crystal  system  theory  remark  result
O vacancy in amorphous In–Ga–O with a cation ratio In:Ga of 1:5  mean across 3 O positions with 4-fold coordination by Ga  HSE06 hybrid DFT  a learned potential made the glass; not checked against measurements; the RPA puts such levels lower in energy  (2+/0) level's depth below the conduction band minimum -0.20 eV; +2/0 defect level depth below the conduction band edge (positive = below EC), after any hop to a lower-energy site in each charge state -0.36 eV; +2/0 thermodynamic charge-state transition level below the conduction band minimum, one site for both charges -0.20 eV
interstitial O in amorphous InGaZnO4  at a site where it rests at charge 0 as a peroxide ion, with O bonded to Zn at 1.95 Å, Zn at 2.06 Å, and O bonded to Ga at 1.90 Å, In at 2.32 Å  HSE06 hybrid DFT  a learned potential made the glass; not checked against measurements, and a related check on crystals missed; the RPA puts such levels lower in energy; one site in one model  (0/2−) level's depth below the conduction band minimum 0.73 eV
F on O's site in amorphous In-Ga-Zn oxide (In:Ga:Zn = 1:3:2)  at an O site originally bonded to Ga at 1.86 Å, Ga at 1.89 Å, In at 2.19 Å  r2SCAN meta-GGA  a learned potential made the glass; not checked against measurements; one site in one model; in a larger cell the conduction band may take its electrons; includes a lasting rearrangement of the glass  (+/−) level's depth below the conduction band minimum -0.57 eV
an interstitial O2 molecule in amorphous In-Ga-Zn oxide (In:Ga:Zn = 1:4:1)  at a site beside a void where it rests at charge 0 as a triplet O2 molecule, with O bonded to no metal, and O bonded to no metal  r2SCAN meta-GGA  a learned potential made the glass; not checked against measurements, and a related check on crystals missed; one site in one model  (0/2−) level's depth below the conduction band minimum 0.28 eV; (0/−) level's depth below the conduction band minimum -0.13 eV; (−/2−) level's depth below the conduction band minimum 0.69 eV
Cl on O's site in amorphous In-Zn oxide (In:Zn = 1:2)  at an O site originally bonded to Zn at 2.02 Å, In at 2.09 Å, In at 2.13 Å, Zn at 2.22 Å  HSE06 (relaxed in HSE06)  a learned potential made the glass; not checked against measurements; one site in one model; may include the glass's own relaxation; the ion has left its site, so it's more like an interstitial near a neutral vacancy  (+/−) level's depth below the conduction band minimum -0.16 eV
fluorine substituting for oxygen in amorphous gallium zinc oxide with Ga:Zn = 5:1  at an O site with original Ga–O bond lengths of 1.87, 1.93 and 1.95 Å  r2SCAN meta-GGA  a learned potential made the glass; not checked against measurements; one site in one model; includes a lasting rearrangement of the glass  (+/−) level's depth below the conduction band minimum -0.38 eV
interstitial O in amorphous In-Ga oxide (In:Ga = 2:1)  at a site where it rests at charge 0 as a peroxide ion, with O bonded to In at 2.18 Å, In at 2.23 Å, In at 2.26 Å, and O bonded to In at 2.17 Å, In at 2.43 Å, In at 2.56 Å  HSE06 hybrid DFT  a learned potential made the glass; not checked against measurements, and a related check on crystals missed; a single hole may be bound too weakly; one site in one model  (0/−) level's depth below the conduction band minimum 0.31 eV; (−/2−) level's depth below the conduction band minimum 1.23 eV; (0/−) level relative to the valence band maximum 2.25 eV; (−/2−) level relative to the valence band maximum 1.33 eV
interstitial O in amorphous In-Zn oxide (In:Zn = 2:1)  at a site where it rests at charge 0 as a peroxide ion, with O bonded to In at 2.26 Å, In at 2.31 Å, In at 2.34 Å, and O bonded to In at 2.22 Å, In at 2.33 Å, Zn at 2.47 Å  DD-PBE0  a learned potential made the glass; not checked against measurements, and a related check on crystals missed; one site in one model  (0/2−) level's depth below the conduction band minimum 0.91 eV; (0/2−) level relative to the valence band maximum 1.71 eV